First-principles data

Formula & Space group & Functional & Remark & Formation energy [eV per atom] \\
\hline
monoclinic InGaO3 & C2/m & r²SCAN & doubtful: it includes the strain energy of another functional's geometry & -1.98 \\
orthorhombic ordered In$_{0.5}$Ga$_{0.5}$S & Pmn2$_{1}$ & r²SCAN & - & -0.69 \\